Calculated properties

AgP2Se6V (P1) by r2SCAN+rVV10 → mean Bader atomic volume of silver 19.4 Å^3, mean Bader atomic volume of vanadium 11.0 Å^3, mean Bader atomic volume of phosphorus 14.7 Å^3, mean Bader atomic volume of selenium 29.1 Å^3
Ca2In2S5 (P-3m1) by r2SCAN + SOC → spin-orbit-induced spin splitting in the valence band 0.00 meV, k-linear spin-splitting coefficient of the valence band 0.00 eV Å, spin-orbit-induced spin splitting in the conduction band 0.00 meV, SOC-induced spin-splitting parameter α (conduction band) 0.00 eV Å
N3YZn3 (P6_3/mmc) by DFT-r2SCAN → G-modulus 89.0 GPa, modulus of elasticity 224 GPa, Poisson's coefficient ν 0.26, mass density 6.30 g/cc, hydrostatic bulk modulus 156 GPa, elastic anisotropy (universal index) 0.12
SrTcH9 (P63/mmc) by DFT-r2SCAN → conduction-band effective mass 1.30 m_e
BiIn14Sb (Amm2) by DFT-r2SCAN → shortest In–In bond length 3.03 Å, nearest-neighbour In–Sb distance 3.06 Å, nearest-neighbour In–Bi distance 3.14 Å
CrGeOS (Amm2) by r2SCAN+rVV10 → PDOS(E_F) of chromium 3d orbitals per eV per atom of Cr 1.13, PDOS(E_F) of germanium 4s orbitals per eV per atom of Ge 0.062, PDOS(E_F) of germanium 4p orbitals per eV per atom of Ge 0.22, PDOS(E_F) of oxygen 2p orbitals per eV per atom of O 0.11, PDOS(E_F) of sulfur 3p orbitals per eV per atom of S 0.40
LaNp3O12Tl4 (Im-3m) by DFT-r2SCAN → nearest-neighbour Np–O distance 1.97 Å, nearest-neighbour La–O distance 2.39 Å, nearest-neighbour Tl–O distance 3.08 Å
NbCuGe2 (P4/nmm) by DFT-r2SCAN → average Bader charge of Nb 1.06 e, average Bader charge of Cu -0.10 e, average Bader charge of Ge -0.48 e
ordered Ba0.5Sr0.5Si (Pmc2_1) by DFT-r2SCAN → electric field gradient (EFG) V_zz at barium nuclei -7.87 ×10²¹ V/m², EFG asymmetry parameter η at the Ba site 0.60, modulus of the barium nuclear quadrupole coupling e²Qq/h 44.9 MHz, highest-frequency Ba NQR line 23.8 MHz, electric field gradient (EFG) V_zz at strontium nuclei 5.70 ×10²¹ V/m², EFG asymmetry parameter η at the Sr site 0.19
Al3Pd2Y (P6/mmm) by DFT-r2SCAN → C11 205 GPa, C12 70.1 GPa, C13 77.2 GPa, C33 261 GPa, C44 72.6 GPa
ordered Sn0.5Ge0.5F3 (C2/c) by DFT-r2SCAN → nearest-neighbour Ge–F distance 1.77 Å, nearest-neighbour Sn–F distance 2.23 Å
P3Rh5Sr (Cmcm) by DFT-r2SCAN → reflectivity for light of wavelength 450 nm 50 %, reflectivity for light of wavelength 550 nm 54 %, reflectivity for light of wavelength 633 nm 53 %, reflectivity for light of wavelength 650 nm 53 %
AuFe4V (F-43m) by DFT-r2SCAN → V/N 13 A^3/atom
Ag3Au2In2 (C2/m) by DFT-r2SCAN → Ag 4d orbital occupancy per atom 9.8, occupied Ag 4d band center relative to the Fermi level -4.90 eV, Au 5d orbital occupancy per atom 9.7, occupied Au 5d band center relative to the Fermi level -4.76 eV, In 5s orbital occupancy per atom 1.3, occupied In 5s band center relative to the Fermi level -5.76 eV
In2O16P4Sr3 (P2_1/c) by DFT-r2SCAN → nearest-neighbour P–O distance 1.52 Å, nearest-neighbour In–O distance 2.11 Å, nearest-neighbour Sr–O distance 2.46 Å
C5Sc8 (C2/m) by DFT-r2SCAN → volume-normalized absorption cross section of a small nanosphere in water (400–700 nm) 16 μm²/μm³, volume-normalized absorption cross section of a small nanosphere in water (700–1350 nm) 4.6 μm²/μm³